First-principles data

compound	symmetry	case	method	result
SnGeIn2Te5	R3m	on the lattice of SnGeBi2Te5	rev-vdW-DF2	average nearest-neighbour interatomic distance 2.972 Å; average distance from the In site to its 6 nearest neighbors 3.077 Å
GeSb₂Se₄	-	sheet, -0.8% in-plane biaxial strain	rev-vdW-DF2	average nearest-neighbour interatomic distance 2.777 Å; thickness between the outermost atoms 10.61 Å; shortest Se–X distance (X in the first shell) 2.630 Å; maximum distance from Se to its first-shell neighbors 2.992 Å